Simulation summary

[DFT-r2SCAN] HfWTi3C5 (R3m, No. 160), -1% biaxial strain in the (0001) plane: electronic density of states near the Fermi level (within about 0.2 eV) = 0.192 states/eV per atom
[DFT-PBEsol] ordered NiGe0.5Si0.5 (P21/m, No. 11), +2% biaxial strain in the (001) plane: electronic density of states near the Fermi level (within about 0.2 eV) = 0.264 states/eV per atom, average of the two in-plane principal stresses (tension taken as positive) = 5.021 GPa
[DFT-r2SCAN] rock-salt AgF (Fm-3m) (remark: doubtful): electronic density of states near the Fermi level (within about 0.2 eV) = 0.088 states/eV per atom
[GFN1-xTB (tight binding)] NbSi4C3Ge2 (P3m1, No. 156), at 3 GPa: electronic density of states near the Fermi level (within about 0.2 eV) = 0.511 states/eV per atom
[r2SCAN+rVV10] Ge2TaAsTe5 (P3m1): electronic density of states near the Fermi level (within about 0.2 eV) = 0.581 states/eV per atom
[DFT-r2SCAN] body-centered cubic Pb: electronic density of states near the Fermi level (within about 0.2 eV) = 0.565 states/eV per atom, Fermi velocity averaged over the Fermi surface = 13.81 10⁵ m/s
[DFT (LDA)] Fe2Pt2Ni (I4mm, No. 107): electronic density of states near the Fermi level (within about 0.2 eV) = 1.107 states/eV per atom, electron spin polarization in an energy window around EF = -20.67 %, highest spin magnetic moment among all atomic sites = 2.648 μB
[DFT-r2SCAN] AgCuPdSn (Pm, No. 6), +1.2% biaxial strain in the (100) plane: electronic density of states near the Fermi level (within about 0.2 eV) = 0.348 states/eV per atom, E(ε) − E(0) = 1.860 meV atom⁻¹, average of the two in-plane principal stresses (tension taken as positive) = 1.532 GPa
[WC] AlSb (Pmmn, No. 59), -0.8% biaxial strain in the (100) plane: electronic density of states near the Fermi level (within about 0.2 eV) = 0.492 states/eV per atom, Fermi velocity averaged over the Fermi surface = 7.142 10⁵ m/s
[DFT-PBEsol] K2CoTiO4 (Pmm2, No. 25), at 4 GPa (remark: doubtful): electronic density of states near the Fermi level (within about 0.2 eV) = 0.176 states/eV per atom, electron spin polarization in an energy window around EF = -3.58 %, highest spin magnetic moment among all atomic sites = 0.261 μB
[WC] Ni3Te2 (P21/m, No. 11), +1% biaxial strain in the (001) plane: electronic density of states near the Fermi level (within about 0.2 eV) = 0.817 states/eV per atom
[PBE+D3(BJ)] SbVAs2F2 (P-6m2), -1.5% biaxial strain in the (0001) plane: electronic density of states near the Fermi level (within about 0.2 eV) = 0.335 states/eV per atom, E(ε) − E(0) = 5.357 meV atom⁻¹, average of the two in-plane principal stresses (tension taken as positive) = -3.276 GPa
[DFT-PBEsol] Ga2NP (P-6m2, No. 187), on the lattice of Al2NP (remark: doubtful): electronic density of states near the Fermi level (within about 0.2 eV) = 0.069 states/eV per atom
[DFT-PBE] TaVSe5 (I4mm), at 4 GPa: electronic density of states near the Fermi level (within about 0.2 eV) = 0.618 states/eV per atom
[DFT-PBE] In4P3N (P-43m), +0.8% biaxial strain in the (001) plane (remark: doubtful): electronic density of states near the Fermi level (within about 0.2 eV) = 0.032 states/eV per atom
[DFT-PBEsol] Li2RhAl (F-43m, No. 216), +3.6% uniaxial strain along [110]: electronic density of states near the Fermi level (within about 0.2 eV) = 0.335 states/eV per atom, Fermi velocity averaged over the Fermi surface = 7.620 10⁵ m/s, uniaxial tensile stress (negative in compression) = 4.393 GPa